| compound | symmetry | case | method | remark | result |
|---|---|---|---|---|---|
| HfF₂(NH₂) + F channel of gas-phase HfF₃(NH₂) dissociation | - | - | r2SCAN-D4//ωB97X-D3(BJ) | not checked against measurements | BDE at 0 K 6.86 eV |
| amorphous Ga-Zn oxide (Ga:Zn = 5:1) | - | O atom (bonded to 3 Ga; 2.41 Å from the defect) at an O vacancy (charge +2; the missing O was bonded to 2 Ga and 1 Zn; nearest metals Ga at 2.0 Å, Zn at 2.4 Å, Ga at 2.9 Å, Ga at 3.0 Å and Ga at 3.1 Å) | HSE06 on r2SCAN geometries | such values missed their lab check; a learned potential made the glass; includes a lasting rearrangement of the glass | C_Q(¹⁷O) 3.94 MHz |
| amorphous SiOₓ with x = 1.75 (modelled as Si40O70) | - | reaction Si-O + HF → Si-F + H-O of one molecule with one Si-O bond, at one 1.65 Å bond picked for a low transition state, with the attacked Si bonded to 3 O and 1 Si, and the leaving O to 2 Si at an angle of 135° to the bond, before the molecule comes | r2SCAN+rVV10 | the glass is a bond-switching model | atoms-in-molecules (AIM) charge on the Si undergoing attack 2.45 e; Bader charge of the leaving oxygen -1.64 e |
| ZrF₃ + HF abstraction channel of the gas-phase H + ZrF₄ reaction | - | - | ωB97X-D3(BJ) | - | ΔrS(298 K, 1 bar) 50.2 J/(mol K); zero-point energy difference (products minus reactants) 17.0 kJ mol⁻¹ |
| polar orthorhombic (Pca21) ZrO2 with Be on 9.38% of the cation sites and compensating vacancies on 4.69% of the O sites | - | stress-free, one quasi-random Zr29Be3O61 cell | hybrid DFT (HSE06) | not checked against measurements; a more distorted form of the stress-free polar phase is lower | VRH bulk modulus 192 GPa; shear modulus G (VRH) 85 GPa |
| monoclinic HfO₂(010) sandwiched between TiN(001) electrodes with an excess of 3.7 O atoms/nm² | - | Hf atom (bonded to 6 O at 1.98 to 2.29 Å; bonded to the added O; 3.0 Å into the monoclinic HfO2(010) from the electrode's outer plane) at interstitial O (2.0 Å into the monoclinic HfO2(010) from the electrode's outer plane) in a stack | PBEsol ΔSCF on r2SCAN geometries | atoms' shifts narrowly missed their lab check; one small model of the interface; includes a wider rearrangement of the stack; the shift's zero is unsure by a few tenths of an eV; the frozen core made Hf's shifts 21% too large in test molecules | Hf 4f binding energy shift referenced to the average in defect-free monoclinic HfO₂(010) at 3–5.5 Å from the metal -0.32 eV; initial-state Hf 4f binding-energy shift with respect to the mean peak position 3–5.5 Å from the metal in monoclinic HfO₂(010) without the defect -0.16 eV; final-state term of ΔEB(Hf 4f) relative to the mean EB at 3–5.5 Å from the metal in defect-free monoclinic HfO₂(010) -0.16 eV |
| Nb (niobium metal) | Im-3m, #229 | Cu at an interstitial site | optB86b-vdW on r2SCAN geometries | not checked against measurements | E_sol(Cu) vs. bulk Cu 2.98 eV |
| La on the Zr sublattice at the 180° domain boundary on (010) in polar orthorhombic ZrO₂ (Pca2_1, No. 29) | - | with the tetragonal pattern reversed and the polar layers in register, which is locally Pbca, charge -1, defect at (0, 0, 0) of the non-polar parent's cell, one defect per 54 Å² of wall | HSE06 on r2SCAN+rVV10 geometries | not checked against measurements; uncorrected for its images' field, which can attract the wall | defect–domain-wall binding energy (positive = attractive) 0.083 eV; abs(E_domain 1 − E_domain 2) of the defect 0.002 eV |
| α-aluminium fluoride | - | Cr-on-Al substitution | r2SCAN with HSE06 band edges | such peaks were too low in GaN; this method missed its lab check on levels | luminescence peak if a centre of charge +1 captures an electron radiatively 6.43 eV |
| uncovered (100) face of Si₀.₅Ge₀.₅, reconstructed into asymmetric dimers with primitive (2×2) periodicity | - | surface Si atom (bonded to Si and 2 Ge, and to C of the adsorbate; 0.5 Å below the adsorbate-free surface's top heavy atom) beside reacted AlMe3 (split into C2H6Al (on Ge and Si) and CH3 (on Si)), coverage 0.82 per nm² | HSE06 ΔSCF on r2SCAN+rVV10 geometries | its lab check passed, but had no case like this; one random arrangement of the alloy; other products may be lower | Si 2p3/2 XPS binding energy referred to the vacuum level of the surface before adsorption and calibrated to a single measured peak 104.77 eV; XPS chemical shift of Si 2p3/2 from the substrate component 0.55 eV |
| Y-doped wurtzite Ga₀.₇₅Sc₀.₂₅N with Y on 2.08% of cation sites | - | stress-free, one quasi-random Ga35Sc12YN48 cell, single domain | DFT (r2SCAN) | the same calculation in r2SCAN+rVV10 missed its lab check | piezoelectric charge constant d33 9.1 pm/V; piezoelectric charge constant d31 -3.7 pm/V; piezoelectric charge constant d15 -3.4 pm/V; effective piezoelectric coefficient d33,f of a clamped film along c 5.82 pm/V |
| splitting of AlH(CH₃)₂* into AlH(CH₃)* and CH₃* on the RuAl(100) surface with aluminum as the outermost layer | - | - | r2SCAN+rVV10//rev-vdW-DF2 | the same calculation in rev-vdW-DF2 missed its lab check; the saddle has no imaginary mode on a rigid slab | ETS − EIS, with the adsorbed reactant as initial state 0.81 eV; ETS relative to the gas-phase reactant -1.43 eV |
| N interstitial in the (011) twin boundary of TiSi₂ with the C54 structure | - | one solute atom per 1.13 nm², with a the shortest axis and c the longest | RPBE | not checked against measurements; the fracture surfaces are metastable | Rice-Wang change in cleavage work per impurity atom (negative when embrittling), impurity left in place on cleavage -1.37 eV |
| isolated Hf adatom on an unsupported 1T-SnS₂ monolayer | - | - | hybrid DFT (HSE06) | depends on the cell's size; the same atoms are lower as another defect; not checked against measurements | E_f^0 referenced to hcp hafnium 0.06 eV |
| gas-phase reaction Si3H8 → SiH3SiSiH3 + H2 | - | - | ωB97M-V//PBE0-D3(BJ) | not checked against measurements | ΔH_298K of reaction 223.6 kJ mol⁻¹ |
| gaseous (tert-butylimido)tris(ethylmethylamido)tantalum (Ta(NtBu)(NEtMe)3) | - | C atom (bonded to 3 H and C; C-C 1.52 Å; one of 3 alike), isolated molecule | PBEsol ΔSCF on r2SCAN+rVV10 geometries | its lab check passed, but lacked some of these elements | C 1s core ionization energy (vacuum-level reference, calibrated using one measured peak) 290.08 eV; C 1s BE shift from C with 4 bonded H neighbors in CH₄ vapor -0.76 eV |